Calculated properties

Fe2La3N3P2 (I4/mmm, No. 139) by r²SCAN → energy of formation -1.26 eV/atom
ordered Cd0.8Zn0.2S0.8Te0.2 (Imm2, No. 44), neutral S vacancy (site 4 of 4), supercell size: 30 atoms by r²SCAN → mean outward shift of the defect site's first shell of neighbours -0.184 Å, largest shift of a host atom 0.734 Å
Al3As2P (I-4m2, No. 119), neutral interstitial H, supercell size: 30 atoms by HSE (remark: doubtful: a hybrid seldom loses a moment, so this one has probably kept a false state from its start) → computed widest gap near the Fermi level 1.592 eV, computed gap between filled and empty levels 0.000 eV, net spin moment of the cell 0.000 μB, largest spin moment on one atom 0.000 μB
ordered Ga0.25Al0.75As0.5Sb0.5 (P3m1, No. 156), (11-20) facet, d_slab = 6.3 Å by MS1 → electron affinity 4.43 eV